Ba$_2$LaGaTe$_5$ (Cmc2$_1$)
functional: r2SCAN+SOC
r²SCAN energy gap with spin-orbit interaction: 0.46 eV

K(H3PO4)(H2PO4) (P21/c)
functional: r2SCAN shifted to the HSE06 gap
optical absorption edge at 1 μm⁻¹ (direct transitions only): 8.60 eV
calculated absorption onset relative to the band gap: 1.07 eV
optical absorption edge at 10 μm⁻¹ (direct transitions only): 9.35 eV
α$_{dir}$(589 nm): 0.00 per μm
ideal solar cell efficiency for a 0.5 μm thick absorber with direct absorption only: 0.0 %

IrSbS (Pbca)
functional: r2SCAN
hole eff. mass (c direction): 0.87 mₑ
hole mass along the a-axis: 0.89 mₑ
hole effective mass along [010]: 1.3 mₑ

Ca$_2$TmBiO$_6$ (R3)
functional: r2SCAN
m$_e$* in the ab plane: 0.69 mₑ
electron effective mass along c: 0.62 mₑ

Ir$_2$CrAl (I4/mmm)
functional: r2SCAN
maximum spin moment within an atomic sphere: 2.47 μB

Ag$_5$Rh$_2$F$_{12}$ (C2/m)
functional: r2SCAN
46 component of the elastic stiffness tensor in Voigt notation: 4.8 GPa

MgIn$_2$GeO$_6$ (R3)
functional: r2SCAN
electron effective mass: 0.27 mₑ

La$_2$Pd$_4$Au$_2$Ge (I4/mmm)
functional: r2SCAN
magnitude of e²qQ/h at the Pd site: 123 MHz
highest NQR transition frequency for Pd: 36.8 MHz
V$_{zz}$(Ge): 10.9 ×10²¹ V/m²
Ge quadrupolar asymmetry parameter η$_Q$: 0.00
magnitude of e²qQ/h at the Ge site: 51.7 MHz
highest NQR transition frequency for Ge: 8.61 MHz

La2AgZn4Ge3 (P-4m2)
functional: r2SCAN
shear modulus: 41.8 GPa
modulus of elasticity: 107 GPa
Poisson coefficient: 0.28
crystal density: 7.27 g/cm3
bulk modulus B: 83.0 GPa
A$_U$: 0.10

HfCoZn$_2$ (Pmmn)
functional: r2SCAN
occupation n_5d per Hf atom: 3.7
occupied Hf 5d band center relative to the Fermi level: -2.38 eV
occupation n_3d per Co atom: 7.9
occupied Co 3d band center relative to the Fermi level: -1.94 eV
occupation n_3d per Zn atom: 9.9
occupied Zn 3d band center relative to the Fermi level: -7.58 eV

YPt$_6$Al (P4/mmm)
functional: r2SCAN
optical dielectric constant (real part, 633 nm): 7.6
imaginary part of the relative permittivity at 633 nm: 25

RaSrBiCmO$_6$ (P-1)
functional: r2SCAN
avg. Bader vol. (Ra): 25.9 Å3
avg. Bader vol. (Sr): 18.2 Å3
avg. Bader vol. (Bi): 12.7 Å3
mean atomic basin volume of curium from Bader analysis: 16.5 Å3
avg. Bader vol. (O): 15.0 Å3

ZrNi$_3$P$_2$ (C2/m)
functional: r2SCAN
heat of formation: -0.92 eV per atom

Ca2AuAl7 (P4mm)
functional: r2SCAN
first-neighbor distance r(Au–Al): 2.50 Å
distance between nearest aluminum atoms: 2.57 Å
first-neighbor distance r(Ca–Al): 3.23 Å
first-neighbor distance r(Ca–Au): 3.23 Å

Pd$_3$Sn$_2$ (Ibam), 119Sn Mössbauer spectrum
functional: r2SCAN
Sn Mössbauer isomer shift with respect to CaSnO$_3$ or SnO$_2$: 1.97 mm/s
Sn quadrupole splitting: 0.86 mm/s
V$_{zz}$(Sn): -9.99 ×10²¹ V/m²
Sn quadrupolar asymmetry parameter η$_Q$: 0.47

Ba$_2$La$_3$NpN$_6$ (C2/m)
functional: r2SCAN
ρλ product along the least favorable axis: 84.1 ×10⁻¹⁶ Ω m²
spin polarisation of the current: 18 %

Ni$_4$CuZn$_3$ (R-3m)
functional: r2SCAN
wavelength of the dip in R(λ): 410 nm
dip reflectance: 36 %

TiRhSi (P-62m)
functional: r2SCAN
plasma energy: 2.43 eV
root-mean-square Fermi velocity: 2.06 ×10⁵ m/s
resistivity–mean free path product (ρλ): 18.7 ×10⁻¹⁶ Ω m²
smallest principal plasma frequency: 1.85 eV
maximum plasma frequency: 3.31 eV
resistivity × MFP along the best axis: 11.2 ×10⁻¹⁶ Ω m²

C13H10CrO5S (P-1)
functional: r2SCAN+rVV10
magnitude of e²qQ/h at the S site: 34.7 MHz
highest NQR transition frequency for S: 18.6 MHz

BaGe$_7$P$_{12}$ (R-3)
functional: r2SCAN
occupation n_5p per Ba atom: 6.0
VBM-referenced center of mass of the occupied Ba 5p partial DOS: -13.51 eV
occupation n_4s per Ge atom: 1.3
VBM-referenced center of mass of the occupied Ge 4s partial DOS: -9.38 eV
occupation n_4p per Ge atom: 2.5
VBM-referenced center of mass of the occupied Ge 4p partial DOS: -4.77 eV

Ti2NbAl (Cmcm)
functional: r2SCAN
first-neighbor distance r(Ti–Nb): 2.75 Å
first-neighbor distance r(Ti–Al): 2.78 Å

AuSbS$_2$ (C2/c)
functional: r2SCAN+rVV10 shifted to the HSE06 gap
refractive index (589 nm, 21° from c): 3.11
b-axis refractive index at 589 nm: 3.20
n (λ = 589 nm, E at 21° to a): 3.26

LaGaAl$_2$ (Ama2)
functional: r2SCAN
heat of formation: -0.54 eV per atom

RbKGeS$_3$ (C2/m)
functional: r2SCAN+rVV10
heat of formation: -1.12 eV per atom